Relaxed structures from a DFT study of cleavage through a sheet of Al on Ir sites in the (111) plane of Ir (Fm-3m); 3.91 Al per nm² or 1 per 4 primitive cells of the plane, neutral cell, cut between atomic planes 2.22 Å apart

They can include metastable forms, forms that only their symmetry keeps from distorting, and reference structures, such as a clean host or a free molecule. Many lattices were held, and may come from another functional. Learned potentials proposed many of the starting structures, and made any amorphous part.

A slab (1 Al and 27 Ir atoms), relaxed in r2SCAN with the first 4 atoms held:
28
Lattice="5.4355 0 0 2.7177 4.7073 0 0 0 25.8" pbc="T T F"
Ir 1.359 0.784 12.907
Ir 4.077 0.784 12.907
Ir 2.718 3.138 12.907
Ir 5.436 3.138 12.907
Ir 1.359 0.784 6.297
Ir 4.077 0.783 6.3
Ir 2.717 3.138 6.3
Ir 5.437 3.138 6.3
Ir 2.72 1.57 8.459
Ir 5.434 1.57 8.459
Ir 4.077 3.92 8.459
Ir 6.795 3.922 8.469
Ir 0.001 0 10.673
Ir 2.718 0 10.673
Ir 1.359 2.352 10.673
Ir 4.077 2.353 10.679
Ir 2.717 1.568 15.136
Ir 5.437 1.568 15.136
Ir 4.077 3.924 15.136
Ir 6.795 3.922 15.102
Ir 0.008 0.004 17.355
Ir 2.711 0.004 17.355
Ir 1.359 2.345 17.355
Ir 4.077 2.353 17.37
Ir 4.077 0.794 19.507
Ir 2.727 3.132 19.507
Ir 5.427 3.132 19.507
Al 1.359 0.784 19.621

A periodic cell of the crystal with a sheet of the guest (AlIr27), relaxed in r2SCAN:
{"group": "R-3m", "cell": {"a": 5.435, "c": 46.621}, "sites": [["Al", "3a", 0, 0, 0], ["Ir", "6c", 0, 0, 0.1428], ["Ir", "6c", 0, 0, 0.2861], ["Ir", "6c", 0, 0, 0.429], ["Ir", "9e", 0, 0.5, 0], ["Ir", "18h", 0.0001, 0.5, 0.1428], ["Ir", "18h", 0.0003, 0.5002, 0.5716], ["Ir", "18h", 0.0009, 0.5005, 0.2859]]}
